r2SCAN+rVV10 run on Ge(100)-p(2×2) (clean, buckled dimers), S atom (in SH; bonded to H, and to Ge of the surface) of the adsorbed product of the step H2S → SH* + H* (H2S dissociates at a bond to H), adsorbed at an areal density of 0.78/nm² (remark: the product may have lower forms) finished: S–H bond length = 1.35 Å, interatomic distance of the S-Ge bond (adsorbate to substrate) = 2.25 Å, height relative to the topmost heavy atom of the surface before adsorption = 1.6 Å